| formula | symmetry | system | theory | remark | result |
|---|---|---|---|---|---|
| SiH3SiH2SiH2 adsorbed on Si-terminated PtSi(011) (axes b < a < c) precovered with 5.1 F per nm² | - | 1.58 nm² cell | rev-vdW-DF2 | - | d_min(Si–Pt), adsorbate Si to surface Pt 2.50 Å; longest Si-H bond length in the adsorbate 1.51 Å; d(Si–Si) in the adsorbate 2.35 Å |
| V_O + N near the SiO2/GaN(1-100) interface | - | 0.7 Å into the amorphous SiO2 from interface 1 | DFT-r2SCAN | one site in one model; the defect moves or rebonds away from this site; includes a wider rearrangement of the stack; not checked against measurements | binding energy E_b referenced to an isolated N atom, positive for a bound state, with the defect charge unchanged at +2 3.34 eV; binding energy E_b referenced to an isolated N atom, positive for a bound state, with the defect charge unchanged at +1 3.46 eV |
| CH3CH2OH* dissociation to CH3CHOH* and H* on the Ir(111) surface with 1.9 preadsorbed EtCp ligands per nm² | - | 1.61 nm² cell | harmonic transition-state theory on r²SCAN+rVV10//rev-vdW-DF2 | the same calculation in rev-vdW-DF2 missed its lab check on clean surfaces' barriers; any barrier to entering the layer is left out | log₁₀ of the reaction probability per gas-surface collision at 300 °C, without blocking by the layer -1.6 |
| TiRu | Pm-3m, cubic | F at an interstitial site, most stable site, F next to 2 Ru and 4 Ti | DFT-r2SCAN | - | closest F-Ru contact 1.97 Å; closest F-Ti contact 2.23 Å; separation of the fluorine atom from the closest ideal F-neighboring ruthenium lattice site 1.53 Å |